DFT results

r²SCAN molecular dynamics run on structurally rearranged model of a-Si3N4 with F and NH species, one impact of a neutral 50 eV Ar atom, incident at 55° from the normal, on a line that passes 0.90 Å from H 0.7 Å above the top and 0.89 Å from N at the top, slab at 0 K, depths below the host's highest atom, negative above it (remark: one trajectory, not a mean; a learned potential made the glass) finished: nearest-neighbor distance of the projectile at t = 22.6 fs = 1.61 Å, nearest-neighbor distance of the projectile at t = 28.7 fs = 1.88 Å, nearest-neighbor distance of the projectile at t = 63.4 fs = 2.72 Å, nearest-neighbor distance of the projectile at t = 100.7 fs = 2.15 Å, nearest-neighbor distance of the projectile at t = 131.2 fs = 3.06 Å, nearest-neighbor distance of the projectile at t = 173.2 fs = 3.67 Å
r²SCAN molecular dynamics run on clean Ru(0001), one impact of a neutral 25 eV Ar atom, normal incidence, impact parameters 1.49 and 1.54 Å to two top-layer Ru atoms, slab at 0 K, depth measured from the topmost host atom, positive inward (remark: one trajectory, not a mean) finished: nearest-neighbor distance of the projectile at t = 1.2 fs = 4.10 Å, nearest-neighbor distance of the projectile at t = 7.1 fs = 3.50 Å, nearest-neighbor distance of the projectile at t = 13 fs = 2.93 Å, nearest-neighbor distance of the projectile at t = 19 fs = 2.40 Å, nearest-neighbor distance of the projectile at t = 25.4 fs = 1.95 Å, nearest-neighbor distance of the projectile at t = 31.9 fs = 1.74 Å
r²SCAN molecular dynamics run on bare Mo(110), one impact of a neutral 25 eV Kr atom, incident along the normal, aimed at a point 0.1 Å from the highest Mo atom, on a line that passes 0.10 Å from Mo at the top and 1.47 Å from Mo 2.1 Å below the top, slab at 0 K, depths below the host's highest atom, negative above it (remark: one trajectory, not a mean) finished: nearest-neighbor distance of the projectile at t = 1.3 fs = 4.30 Å, nearest-neighbor distance of the projectile at t = 9.8 fs = 3.65 Å, nearest-neighbor distance of the projectile at t = 18.4 fs = 3.00 Å, nearest-neighbor distance of the projectile at t = 27 fs = 2.35 Å, nearest-neighbor distance of the projectile at t = 36.4 fs = 1.77 Å, nearest-neighbor distance of the projectile at t = 41 fs = 1.69 Å
r²SCAN molecular dynamics run on Si(111)-H (one H per top Si atom) with F substituted for H at 5.2 nm⁻², one impact of a neutral 50 eV Ar atom, incidence normal to the surface, impact site 0.1 Å from the uppermost Si atom, passing 0.10 Å from H sitting 1.5 Å above the top and 0.10 Å from Si sitting at the top, target at 0 K, depths relative to the host's topmost atom, positive down (remark: one trajectory, not a mean) finished: nearest-neighbor distance of the projectile at t = 23.8 fs = 1.68 Å, nearest-neighbor distance of the projectile at t = 31.4 fs = 1.76 Å, nearest-neighbor distance of the projectile at t = 107 fs = 2.95 Å, nearest-neighbor distance of the projectile at t = 224 fs = 2.55 Å, nearest-neighbor distance of the projectile at t = 290 fs = 3.42 Å, nearest-neighbor distance of the projectile at t = 345.5 fs = 3.83 Å